First-principles data

According to r2SCAN meta-GGA, Sc3MnO [Pm-3m] has a maximum local magnetic moment of 4.35 Bohr magnetons, a saturation magnetic polarisation Js of 0.51 T, an abs((N_↑ − N_↓)/(N_↑ + N_↓)) at EF of 66 % and a FM stabilisation energy against the most favourable competing order of 123 meV per magnetic atom.